DFT results

- W3O11P in P2_12_12_1, no. 19: r²SCAN+U net spin magnetic moment including spin–orbit interaction 0.91 μB per formula unit
- cubic Y2O3 in Ia-3, no. 206, Y vacancy adjacent to the H interstitial (V(Y)–H(i)): HSE06 (remark: the host may rearrange around v_Y–H_i(+2); the host may rearrange around v_Y(+1)) pair binding energy for (V(Y)–H(i))[2+] from V(Y)[+] + H(i)[+] (positive if bound) 0.95 eV
- AlZnON(010) in Pmc2_1, no. 26, outermost layer Zn, subsurface N, from the bulk band edges: HSE06 ionization energy 6.70 eV
- ZnSr2N2 in I4/mmm, no. 139, Li-for-Sr substitution (Li(Sr)), in the growth that favours it most: r²SCAN with HSE06 band edges formation energy ΔE_f with the Fermi level at the center of the bandgap 1.95 eV
- Pd3Rb2Se4 in Fddd, no. 70, Pd vacancy (V(Pd)), site 8a at 0.12 0.12 0.12: r²SCAN+rVV10 with HSE06 band edges PL FWHM (300 K, electron capture, initial charge 0) 0.29 eV
- HgP2 in Pna2_1, no. 33, Ge-for-P substitution (Ge(P)), site 4a at 0.12 0.44 0.35, in the growth that favours it most: r²SCAN with HSE06 band edges formation energy ΔE_f with the Fermi level at the center of the bandgap 0.50 eV
- Sr2ScGeSe5 in Cmc21, (100) surface, ending in half a plane of Sr2ScGeSe5 over Sr2ScGeSe5: r²SCAN+rVV10 workfunction 4.45 eV
- MnFe5 in Amm2, (102) surface, ending in MnFe over 2 Fe: r2SCAN workfunction 4.06 eV
- NbTi5C6 in C2/m, no. 12: r2SCAN formation enthalpy -0.95 eV atom⁻¹
- cubic GaN, S-for-N substitution (S(N)): r²SCAN with HSE06 band edges (+/0) donor level above the valence band 2.98 eV, (+/0) donor level below the conduction band 0.02 eV [experimental value: GaN (P63mc): defect level below the conduction band 0.048 eV (for S, donor, ion-implanted)]
- clinopyroxene MgCaGe2O6, Li-for-Ca substitution (Li(Ca)): HSE06 (0/-) acceptor level above the valence band 0.81 eV, (0/-) acceptor level below the conduction band 4.37 eV
- Al8Mo3 in C2/m, no. 12: r2SCAN calculated energy gap 0.00 eV